First-principles data

formula; system; theory; remark; activation barrier from the separately adsorbed reactants [eV]
N2H4* + F* → NH2NH* + HF* on Ir(211); -; rev-vdW-DF2; "this method missed its lab check; the top lies below the separated reactants or products"; 0.27
RhF6* + Si* → RhF5* + SiF* on Rh(111); -; rev-vdW-DF2; "this method missed its lab check; the top lies below the separated reactants or products"; -0.05
surface step MoF6* + H* → MoF5* + HF* on an Mo(321) slab carrying 10.8 preadsorbed H atoms per nm²; slab cell with a surface area of 1.11 nm²; optB88-vdW//rev-vdW-DF2; "the same calculation in rev-vdW-DF2 missed its lab check on clean surfaces' barriers; an adsorbed state may be short-lived; a ligand has nearly left the adsorbed molecule; the barrier may be too low, as DFT didn't follow the whole path; only an estimate, as no saddle converged"; 1.59
CH3CHC(O)CHC* + O* → CH2CHC(O)CHC* + OH* on Ru(0001); -; rev-vdW-DF2; this method missed its lab check; 1.46
Langmuir–Hinshelwood step ZnI(a) + H(a) → Zn(a) + HI(a) on the (111) face of Cu; -; optB88-vdW//rev-vdW-DF2; "the same calculation in rev-vdW-DF2 missed its lab check; a lower minimum lies just before the saddle; only an estimate, as no saddle converged"; 1.43
the reaction Si2H6* + F* → SiH3SiH2* + HF* on Si-terminated tetragonal WSi2(112); -; RPBE//rev-vdW-DF2; -; 2.05
CH3CN* + O* → CH2CN* + OH* on Co(0001); -; r2SCAN+rVV10//rev-vdW-DF2; the same calculation in rev-vdW-DF2 missed its lab check; 1.31
reaction TiCl2* + H* → TiCl* + HCl* on Al-terminated Al3Ti(110); -; optB88-vdW//rev-vdW-DF2; the same calculation in rev-vdW-DF2 missed its lab check; 2.03
the reaction WH2Cp2* + O* → WH2(cyclo[CCHCHCHCH])(Cp)* + OH* on W(110); -; r2SCAN+rVV10//rev-vdW-DF2; "the same calculation in rev-vdW-DF2 missed its lab check; the barrier may be far too high, as the path may not begin at the reactant's lowest pose"; 1.91
the reaction NH3* + Cl* → NH2* + HCl* on Si-terminated hexagonal MoSi2(10-11); -; rev-vdW-DF2; "this method missed its lab check; the barrier may be too low, as DFT didn't follow the whole path"; 1.44
H2* + Cl* → HCl* + H* on the Ni-terminated δ-Ni2Si(100) surface (b < a < c); -; r2SCAN+rVV10//rev-vdW-DF2; "the same calculation in rev-vdW-DF2 missed its lab check; only an estimate, as no saddle converged"; 1.24
ScCl3* + Al* → AlCl* + ScCl2* on Al3Sc(111) (mixed Al/Sc termination); -; RPBE//rev-vdW-DF2; -; 0.73
reaction of adsorbed Al(N(CH3)2)2 with adsorbed RhCl(CO)2 to give adsorbed Al(N(CH3)2)2Cl and Rh(CO)2 on the Al/Rh-terminated (110) surface of RhAl; -; rev-vdW-DF2; this method missed its lab check; 0.07